First-principles data

* zinc-blende gallium bismuthide, (110)-oriented surface, 11.4 Å film: PET-MAD-S 1.6 (machine-learned potential) γ_surf 0.42 J/m2
* In₂Ga₃AlAsP₅ (P1, triclinic): GFN1-xTB (tight binding) cell volume per atom 23.3 Å³ per atom
* ilmenite-type LiTaO3 (R-3), (0001) surface, 14.5 Å film: DFT-PBE average nearest-neighbor distance ⟨d_NN⟩ 1.953 Å, height difference between the highest and lowest nuclei in the film 12.68 Å, closest atom–atom distance 1.914 Å
* Al₃GaP₄ (P4̄3m, cubic): GFN1-xTB (tight binding) cell volume per atom 21.7 Å³ per atom